Computed values

* the aqueous equilibrium [Au(S2O3)(H2O)]⁻ + S2O3²⁻ ⇌ [Au(S2O3)2]³⁻ + H2O, ligand, in any protonation state: thiosulfate: ωB97M-V/SMD//B3LYP-D4 with no outer waters (remark: this method missed its lab check; the method's mean absolute error on like measurements is 8.1 log units) log K for binding at 25 °C 16.9, ΔG°_rxn(25 °C) -96.7 kJ mol⁻¹
* the aqueous equilibrium [Zn(H2O)6]²⁺ + SO4²⁻ ⇌ [Zn(SO4)(H2O)5] + H2O, ligand, in any protonation state: sulfate: r²SCAN-D4/SMD//B3LYP-D4 with 12 explicit outer waters (remark: the same calculation in ωB97M-V/SMD missed its lab check; the method's mean absolute error on like measurements is 1.9 log units) log K for binding at 25 °C 4.4